## 4H-carborundum, C_i-Ti_Si, 4H polytype, charge -1, spin 1/2, on the quasi-cubic site of Si, about Cs symmetry, nucleus: Si with 4 C at 1.84 to 1.91 Å, 4.39 Å from the atom with the most spin, mean of 2 alike
r²SCAN on HSE06 geometries results
∫(ρ↑ − ρ↓) dV over the atom's Voronoi cell: 0.007 electrons

## diamond cubic Si [Fd-3m], Pt on Si's site next to Se on Si's site, charge 0, spin 1, about C3v symmetry, nucleus: Si with 4 Si at 2.36 Å, 3.81 Å from the atom with the most spin, mean of 6 alike
PBEsol on HSE06 geometries results
remark: the ground state is unsure; a mean over unlike nuclei or directions; not a gapped ground state in this method; sensitive to the k-mesh
∫(ρ↑ − ρ↓) dV over the atom's Voronoi cell: 0.027 electrons

## monoclinic HfO2 [P21/c], S on O's site next to W on Hf's site, charge -1, spin 3/2, on the O site with 3 Hf at a mean 2.08 Å, about C1 symmetry, nucleus: W with 5 O at 2.02 to 2.20 Å and 1 S at 2.29 Å, part of the defect and with the most spin
DD-PBE0 on HSE06 geometries results
∫(ρ↑ − ρ↓) dV over the atom's Voronoi cell: 2.179 electrons

## germanium, interstitial vanadium atom, at the measured lattice, charge +1, spin 2, about Td symmetry, nucleus: Ge with 4 Ge at 2.45 Å, 4.71 Å from the atom with the most spin, mean of 12 alike
PBEsol on HSE06 geometries results
remark: not a gapped ground state in this method
∫(ρ↑ − ρ↓) dV over the atom's Voronoi cell: 0.004 electrons

## ordered Hf0.5Zr0.5O2 [Pc, No. 7], Ti_Hf-F_O, polar orthorhombic phase, Hf and Zr in alternate (001) planes, charge +2, spin 1/2, on the O site with 1 Hf and 2 Zr at a mean 2.11 Å, about C1 symmetry, nucleus: Zr with 7 O at 2.02 to 2.36 Å, 2.36 Å from the atom with the most spin
HSE06 results
∫(ρ↑ − ρ↓) dV over the atom's Voronoi cell: -0.004 electrons
atomic s spin population ρ_s (PAW sphere): -0.001 electrons
d contribution to the site's PAW-sphere spin magnetisation: -0.003 electrons